r²SCAN+rVV10 gives one Ar atom on suspended 1H-MoS2 monolayer with a closest-spaced top–bottom pair of S vacancies (remark: r2SCAN+rVV10 missed its lab check on the few such cases measured; bonds of the sheet break open; new bonds form within the sheet) an energy relative to the free gas (at the transition state for passing through) of 6.24 eV and a barrier to pass through the sheet from its physisorption well of 6.39 eV.
HSE06 on r²SCAN geometries predicts that 4H-SiC (P63mc) with Be on 6.25% of the Si sites (3.0×10²¹ cm⁻³) (periodic array of neutral dopants, site beside 4 C (hexagonal), at the undoped r2SCAN lattice, site symmetry 3m, no spin-orbit coupling) (remark: not checked against measurements; another form is close in energy, and other methods may prefer it; its carriers are neither clearly free nor bound) has a shift of the conduction band edge on doping (aligned at the host's cores) of 0.267 eV, a spectral weight kept by the conduction band edge of 98 % and a share of the conduction band edge on Be of 0.6 %.
collision-limit rate theory on ωB97M-V//ωB97X-D3(BJ) predicts that the gas-phase ligand exchange YCp3 + Al(CH3)3 → Y(CH3)Cp2 + Al(CH3)2Cp (remark: not checked against measurements; no saddle was found, and the real rate may be far lower) has a log10 of an upper bound on the rate constant in cm³ molecule⁻¹ s⁻¹ (100 °C, high-pressure limit) of -23.8, a log10 of an upper bound on the rate constant in cm³ molecule⁻¹ s⁻¹ (200 °C, high-pressure limit) of -20.2, a log10 of an upper bound on the rate constant in cm³ molecule⁻¹ s⁻¹ (300 °C, high-pressure limit) of -17.8 and a log10 of an upper bound on the rate constant in cm³ molecule⁻¹ s⁻¹ (400 °C, high-pressure limit) of -16.2.
optB88-vdW//rev-vdW-DF2 predicts that the cleavage of cyclo[CH(SiH2)CHCHCHCH]* to cyclo[CH(SiH)CHCHCHCH]* + H* on HfSi(210), Si termination, with axis lengths b < c < a (remark: not checked against measurements) has a reaction energy (each species adsorbed separately) of -0.04 eV.
rev-vdW-DF2 predicts that the step in which adsorbed cyclo[CH2CH2CH2CH2CHCH] gives up H to the Mo/Si-terminated MoSi2(110) surface of tetragonal MoSi2, leaving cyclo[CH2CH2CH2CHCHCH]* has a C-H distance in the transition state (breaking bond) of 1.70 Å, a magnitude of the transition state's imaginary frequency (rigid slab) of 754 cm-1, a net Bader charge on the adsorbate in the transition state of -1.20 e and a zero-point correction to the forward barrier of -0.15 eV.
optB88-vdW//rev-vdW-DF2 gives the elementary step SiH2I2* → SiH2I* + I* on CoSi2(111) (Si termination) with CH2CHCH2 pre-adsorbed at 6.3 per nm² (1.12 nm² cell) (remark: the same calculation in rev-vdW-DF2 missed its lab check on clean surfaces' barriers; the surface itself rearranges; the search may have missed a lower arrangement of the layer; a lower path may have been missed; no saddle, and the path may rise further) an energy of the proposed path's top above the adsorbed reactant of 2.16 eV and an energy of the proposed path's top relative to the gas-phase reactant of 1.49 eV.
rev-vdW-DF2 gives an adlayer of atomic C on Ir(100) (1.19 nm² cell) (remark: the surface itself rearranges; lies above a mixture of thinner and denser layers in rev-vdW-DF2) a mean formation energy per adsorbate (8.4 per nm², against CH4(g) and H2(g)) of 1.37 eV and a mean formation energy per adsorbate (11.8 per nm², against CH4(g) and H2(g)) of 1.74 eV.
DFT (r2SCAN) gives a Ga atom (bonded to 4 O; to 5 O without the defect; 2.17 Å from the defect) at an O vacancy (charge +2; the missing O was bonded to 2 Ga and 2 Zn; nearest metals Ga at 2.2 Å, Zn at 2.4 Å, Zn at 2.5 Å, Ga at 2.6 Å and Ga at 3.2 Å) in amorphous Ga-Zn-O with Ga:Zn = 1:1 (remark: such values missed their lab check; a learned potential made the glass) a quadrupole coupling C_Q of ⁷¹Ga of -10.7 MHz and a field-gradient asymmetry η of 0.72.
harmonic transition-state theory on optB88-vdW//rev-vdW-DF2 predicts that the reaction SiH3N(CH3)2* → SiH2N(CH3)2* + H* on Sc/Si-terminated ScSi(010) (axes c < a < b) (remark: the same calculation in rev-vdW-DF2 missed its lab check on barriers; no saddle, as the path falls straight to the products) has a log10 of the forward rate constant in s⁻¹ (200 °C) of 13.0, a log10 of the forward rate constant in s⁻¹ (300 °C) of 13.1, a log10 of the forward rate constant in s⁻¹ (400 °C) of 13.1, a log10 of the backward rate constant in s⁻¹ (300 °C, per site at unit coverages) of 9.4 and a log10 of the reaction probability per collision from the gas (300 °C) of 0.0.
r²SCAN+rVV10 predicts that the ligand transfer F* + SiBr4 → Br* + SiFBr3, which hands Br to a top Li atom (originally bonded to 5 F) on LiF(100) (1.18 nm² cell) has a zero-point correction to the adsorption energy before reaction of 0 eV and a zero-point correction to the reaction energy (from the separated reactants to the separated products) of 0.01 eV.
RPBE//r²SCAN+rVV10 predicts that a neutral N atom on P's site in GaP(001)-(2×2), H-covered (one H on each dimer, 1.18 nm² cell) (remark: r2SCAN+rVV10 missed its lab check) has a segregation energy from the ninth atomic layer to the top atomic layer (a covered site) (negative if favourable) of -0.47 eV, a segregation energy from the ninth atomic layer to the top atomic layer (a threefold site next to one anion) (negative if favourable) of -0.16 eV, a segregation energy from the ninth atomic layer to the third atomic layer (negative if favourable) of -0.56 eV, a segregation energy from the ninth atomic layer to the fifth atomic layer (negative if favourable) of -0.03 eV and a segregation energy from the ninth atomic layer to the seventh atomic layer (negative if favourable) of -0.12 eV.
DFT (r2SCAN) gives Al at a Mo site of the coincidence interface joining the (110) face of tetragonal MoSi2 to the (0001) face of β-Si3N4 (one solute atom per 0.53 nm², matched at 3:1 surface cells, rotated by 29.9°, Si3N4 strained by 3.1% and 2.8%) (remark: not checked against measurements; an idealized interface, with no sites tried inside the Si3N4) a segregation energy from a substitutional site in bulk MoSi2 (negative if bound) (most stable site) of -3.26 eV.
PBEsol ΔSCF on r²SCAN+rVV10 geometries gives a Cl atom (bonded to Hf of the surface) of reacted HCl (split into Cl (on Hf) and H (on O)) on bare a-HfO2 (coverage 0.84 per nm²) (remark: not checked against measurements; one small patch, and a learned potential made the glass; other products may be lower) a core-level Cl 2p3/2 binding-energy shift (relative to Cl bonded to H in gaseous HCl) of -3.74 eV.
DFT (r2SCAN) predicts that N on O's site near the interface of Al2O3 on GaN(0001) (4.6 Å into the amorphous Al2O3 from interface 2, the N face, (000-1), of GaN against Al2O3, at a site bonded to 3 Al, Fermi level at the VBM of GaN, against N2 molecules and O2 molecules) (remark: one site in one model; not checked against measurements) has a formation energy (charge +1) of 4.66 eV, a formation energy (charge 0) of 5.01 eV and a formation energy (charge -1) of 6.19 eV.
r²SCAN+rVV10 predicts that the etch step (*Si)2(*SiCl)GeCl + H(g) → (*Si)(*SiCl)GeHCl + *Si• (H• breaking the Ge-Si back bond, from the Ge side) on Si0.5Ge0.5(100)-2×1 with one Cl saturating the dangling bond of each dimer atom (at a site with one Ge that starts bonded to Cl at 2.16, Si at 2.40, Si at 2.41 and Si at 2.46 Å, whose 2.41 Å bond breaks, 1.22 nm² cell) (remark: one random arrangement of the alloy) has a zero-point correction to the reaction energy (from the separated reactants to the product) of 0.19 eV.
r²SCAN+rVV10 gives aniline adsorbed on bare rutile GeO2(110) (coverage 0.93 per nm², intact) a net Bader charge on the adsorbate of 0.23 e and a vacuum level shift on adsorption of -1.24 eV.